Simulation summary

Calculations on lithium substituting for gallium (LiGa) in tetragonal Mg6ZnGa (space group I4/mmm, #139) (on 1 of 5 sublattice sites) with HSE (remark: doubtful) yield a substitution energy E_sub of -0.03 eV.
With GGA-PBEsol, we obtain for aluminum substituting for germanium (AlGe) (site 3 of 7) in monoclinic Sn3Ge7Si2 (space group Cm, #8) (on 1 of 21 sublattice sites) a substitution energy E_sub of 0.25 eV.
With mBEEF, we obtain for lead substituting for gold (PbAu) in cubic Au3NbTe4 (space group P-43m, #215) (on 1 of 12 sublattice sites) a substitution energy E_sub of 1.89 eV.
Calculations on Hg substituting for Ga in YPd8Ga4 (space group C2/m) (1 in 8) with GGA-PBEsol (remark: doubtful: it relaxed to a cell whose proportions differ from the given one's by over 8%) yield a substitution energy E_sub of 1.42 eV.
With GGA-PBEsol, we obtain for nickel substituting for calcium (NiCa) in monoclinic CaAl2O4 (space group P21/m, #11) (on 1 of 4 sublattice sites) a substitution energy E_sub of 6.60 eV.
With GGA-PBEsol, we obtain for phosphorus substituting for silicon (PSi) (site 2 of 4) in monoclinic ordered Sn0.2Si0.8 (space group C2/c, #15) (on 1 of 24 sublattice sites) (remark: doubtful) a substitution energy E_sub of 0.00 eV.
Calculations on lead substituting for aluminum (PbAl) in C54 RuAl2 (on 1 of 32 sublattice sites) with vdW-DF3-opt2 (remark: doubtful: it includes the strain energy of another functional's geometry) yield a substitution energy E_sub of 3.34 eV.
With HSE, we obtain for gallium substituting for copper (GaCu) (site 1 of 2) in orthorhombic Cu3AsS4 (on 1 of 12 sublattice sites) (remark: doubtful: the cell isn't fully relaxed) a substitution energy E_sub of 0.37 eV.
Calculations on silicon substituting for phosphorus (SiP) (site 2 of 2) in monoclinic LiTiP2O7 (space group P21, #4) (on 1 of 8 sublattice sites) with mBEEF (remark: doubtful: it includes the strain energy of another functional's geometry) yield a substitution energy E_sub of -1.70 eV.
With GGA-PBEsol, we obtain for a substitutional Rb impurity at the K site (site 2 of 2) in K2CaHfSe4 (space group P2/m, monoclinic) (substituted fraction x = 1/8) a substitution energy E_sub of 0.21 eV.
Calculations on tellurium substituting for arsenic (TeAs) in orthorhombic Cs2GeAs2 (space group Ibam, #72) (on 1 of 12 sublattice sites) with LDA (remark: doubtful: it includes the strain energy of another functional's geometry) yield a substitution energy E_sub of -0.08 eV.
Calculations on Si substituting for As (site 2 of 6) in In6AlAs6Sb (space group Cm) (1 in 18) with r2SCAN+D3(BJ) (remark: doubtful: it includes the strain energy of another functional's geometry) yield a substitution energy E_sub of 1.60 eV.
With GGA-PBEsol, we obtain for zirconium substituting for scandium (ZrSc) in hexagonal ScTe (space group P63/mmc, #194) (on 1 of 16 sublattice sites) a substitution energy E_sub of 0.90 eV.
Calculations on B substituting for Zn in LN-type ZnSnO3 (1 in 8) with r2SCAN+rVV10 yield a substitution energy E_sub of 0.51 eV.
With LDA, we obtain for Sc substituting for Ca (next to 4 As and 6 Pt) in CaPtAs (space group Pmc21) (1 in 8) (remark: doubtful: it includes the strain energy of another functional's geometry) a substitution energy E_sub of 0.07 eV.
With r2SCAN+SOC, we obtain for platinum substituting for palladium (PtPd) (site 6 of 7) in triclinic Pd13B2 (space group P-1, #2) (on 1 of 26 sublattice sites) (remark: doubtful: it includes the strain energy of another functional's geometry) a substitution energy E_sub of 0.04 eV.